{"compound": "Se-site S in free-standing 1T-PtSe2 single layer", "method": "r2SCAN+rVV10", "remark": "a lower bound, as the guest's own compounds aren't counted; not checked against measurements", "neutral defect formation energy under Pt-rich conditions, with μ_S referenced to α-S [eV]": -0.53, "neutral defect formation energy under Se-rich conditions, with μ_S referenced to α-S [eV]": 0.00}
{"compound": "amorphous Si40C44H60 (SiC:H, [H] = 42 at.%)", "system": "reaction Si-CH3 + HCl → Si-Cl + CH4 of one molecule with one Si-CH3 bond, at one 1.89 Å bond picked as typical, with the attacked Si bonded to 3 C and 1 Si, and the leaving C to 3 H and 1 Si at angles of 107°, 107° and 119° to the bond", "method": "PBE0-D3(BJ) on r2SCAN+rVV10 geometries", "remark": "the glass is a bond-switching model", "calculated E_LUMO − E_HOMO at Γ for the starting cell without the molecule [eV]": 4.67, "calculated band gap E_g of the simulation cell (Γ point, pre-reactive complex) [eV]": 4.67, "calculated E_g(Γ) of the product cell [eV]": 4.53}
{"compound": "amorphous InGaZnO4 of low density (4.75 g/cm³)", "system": "Ga atom (bonded to 4 O; 3.95 Å from the defect) at an O vacancy holding two H (charge 0; as two H on metals; the missing O was bonded to 1 In, 1 Ga and 1 Zn; nearest metals Ga at 2.0 Å, Zn at 2.2 Å, In at 2.2 Å, Ga at 3.0 Å and Zn at 3.7 Å)", "method": "LAK on r2SCAN geometries", "remark": "such values missed their lab check; a learned potential made the glass; the sign means little, as η is near 1", "⁷¹Ga quadrupole coupling constant (C_Q) [MHz]": 9.0}
{"compound": "wurtzite-type AlN with zinc substituted on 16.7% and titanium on 16.7% of the cation sites", "system": "(0001) growth plane, 0% biaxial strain, disorder represented by a single quasi-random Al32Zn8Ti8N48 supercell", "method": "DFT-PBEsol", "remark": "not checked against measurements", "v_L along c at constant D [km/s]": 8.80}
{"compound": "SiOCH, modeled as methylated amorphous SiO2 with 2.8 Si-CH3 and 1.4 OH per nm²", "system": "TiBr4 adsorbed, slab cell with a surface area of 1.45 nm²", "method": "transition-state theory on optB88-vdW//r2SCAN+rVV10", "remark": "not checked against measurements; one patch of a glass that a learned potential made; the slab may have a lower form", "Arrhenius activation energy of molecular desorption at 250 °C [eV]": 0.54, "log10 of the molecular desorption rate constant in s⁻¹ at 150 °C": 11.1, "log10 of the molecular desorption rate constant in s⁻¹ at 250 °C": 12.3}
{"compound": "amorphous HfO2 film surface with an areal OH density of 6.7/nm²", "system": "reaction O-H* + HfCpCl3 → O-Hf(C5H5)Cl2* + HCl (HfCpCl3 = trichloro(cyclopentadienyl)hafnium) at a full inhibitor layer of bis(dimethylamino)dimethylsilane (bound by SiMe2(NMe2)2 + H* → SiC4H12N* + C2H7N; 1.7 per nm²), less one molecule per cell,, surface cell area 1.19 nm², p = 10 Pa", "method": "transition-state theory on ωB97M-V//r2SCAN+rVV10", "remark": "not checked against measurements; from a constrained structure, not a true saddle; one patch of a glass that a learned potential made; with estimated vibrations", "log10 of the forward rate constant from the adsorbed state (s⁻¹) at 250 °C": 8.5}
{"compound": "amorphous TiSi2O6 network", "system": "reaction Ti-O + H2O → Ti-OH + H-O of one molecule with one Ti-O bond, minimum encountered when sampling such bonds", "method": "r2SCAN on r2SCAN+rVV10 geometries", "remark": "the same calculation in r2SCAN+rVV10 missed its lab check on reaction energies; a learned potential made the glass; the search is unsure in glasses with a metal", "overall reaction energy from the free gas molecule and guest-free glass to the product (negative if downhill) [eV]": -1.42}
{"compound": "Co-substituted polar orthorhombic Hf0.5Zr0.5O2 with Co on 6.25% of cation sites and 3.12% of the O sites vacant to compensate it", "system": "stress-free cell, one SQS of composition Hf15Zr15Co2O62, uniform +P to -P reversal, polar ↔ spacer layers", "method": "DFT (r2SCAN)", "remark": "not checked against measurements", "ferroelectric switching energy barrier [meV per formula unit]": 46.6, "ΔE(reversed − initial), same dopant site occupancy [meV per formula unit]": 33.5, "P_s along c (ΔP/2) [μC cm⁻²]": 43.5}